Calculated properties

* Y2PtSi [Amm2], neutral Pt vacancy, 24-atom cell, from the pure elements: GGA-PBEsol formation energy 2.7 eV
* AuAgIn, slab cut parallel to the (001) plane, about 9 Å thick: GGA-PBEsol a-axis length 3.570 Å, average distance from each atom to its closest neighbor 2.759 Å, distance between the outermost atomic planes 6.904 Å
* tetragonal TiMnGa4 [No. 123]: r²SCAN a-axis length 4.374 Å, length of lattice vector c 5.327 Å
* tetragonal BaSr(110) surface [No. 141], 10.1 Å film: r²SCAN work function 2.4 eV
* epsilon1-Cu3Ge [Pmmn]: r²SCAN DOS near E_F (about ±0.4 eV) 0.250 states/eV per atom
* NiCu4Ag2Zn [P4/mmm]: mBEEF DOS near E_F (about ±0.4 eV) 0.354 states/eV per atom
* cubic RuCuAl2 [No. 225]: GGA-PBEsol enthalpy of formation -0.4 eV atom⁻¹
* cubic PdSbF6 [No. 225], point defect V_{Pd}^{0}, 32-atom cell: GGA-PBEsol DOS near E_F (about ±0.4 eV) 0.386 states/eV per atom
* orthorhombic Mn2Fe2Co3 [No. 44]: GGA-PBEsol (remark: doubtful; without LO-TO splitting) highest optical phonon frequency at Γ 264 1/cm
* tetragonal FeNiZn2(110) surface [No. 123], 7.4 Å film: r²SCAN magnetic moment per atom 0.6 μ_B/atom
* Hg2GeSe4 [I-4], Ga substituting for Hg (site 2 of 2), 1 in 10: r2SCAN+SOC (remark: doubtful: it includes the strain energy of another functional's geometry) ΔE_sub -0.1 eV
* In3Ga3B2As8 [Pm], Si substituting for In (site 1 of 3), 1 in 6: GGA-PBEsol (remark: doubtful) cell spin magnetic moment 0.175 μB, largest local magnetic moment (spin contribution) 0.029 μB
* CsMgInAs2 [C2/m]: r²SCAN a-axis length 14.16 Å, lattice constant b 4.440 Å, length of lattice vector c 10.49 Å
* trigonal La3PdAl3Si2 [No. 157], point defect Cu_{Si}, 1 in 12: GGA-PBEsol DOS near E_F (about ±0.4 eV) 0.507 states/eV per atom
* AuAsO3 [C2/m], (100) surface, 9.7 Å film: DFT-LDA (remark: doubtful: it includes the strain energy of another functional's geometry) E_surf 1.0 J/m^2
* KMnCl3 [P21/m]: GGA-PBEsol (remark: not the ground state; doubtful) electron effective mass 3.06 m₀
* rhombohedral SrMgSc2Au4 [No. 166], point defect Hf_{Sc}, 1 in 8: HSE ΔE_sub 0.8 eV
* NaGeBiTe3 [P3m1], (11-20) surface, 10.8 Å film: r2SCAN+rVV10 electron affinity (EA) 3.9 eV
* monoclinic Ir2Co(100) surface [No. 12], 9.3 Å film: PBEsol+DMFT largest screened d-shell local moment in the paramagnetic phase 0.776 μB, largest instantaneous d-electron local moment 1.646 μB, m*/m_band 1.590
* trigonal niobium(II) sulfide [No. 156], point defect Co_{Nb}, 1 in 18: r²SCAN DOS near E_F (about ±0.4 eV) 0.522 states/eV per atom
* orthorhombic Y2Cu3Si [No. 25], point defect Al_{Si}, 1 in 4: r2SCAN+SOC DOS near E_F (about ±0.4 eV) 0.539 states/eV per atom
* rhombohedral V6WO12(11-20) surface [No. 148], 8.9 Å film: r²SCAN E_surf 1.0 J/m^2
* tetragonal BaMn2Sn2 [No. 139], point defect V_{Ba}^{0}, 25-atom cell, from the pure elements: r²SCAN (remark: doubtful: it includes the strain energy of another functional's geometry) formation energy 3.4 eV
* orthorhombic Fe3Co2Si3 [No. 65]: GGA-PBEsol bulk elastic modulus 248 GPa